Computed values

Q: What does PET-OMat-S (machine-learned potential) give for FeCr2MnMo2 (C2/m, #12)?
A: The E_mix (ref. Mo2Cr3Fe and Mo2Mn3Fe, both R-3m) is -12.69 meV atom⁻¹.